Simulation summary

We ran r2SCAN, on the structure from r2SCAN on Ba2AgScO4 [P4/mmm] and found that its ε$_{∞}$ (r2SCAN) is 4.48.
When TiMoB [Cmcm, no. 63] is calculated with r2SCAN with the coupling to phonons, the γ (r2SCAN, with SOC correction if any) is 4.27 mJ/(mol K²).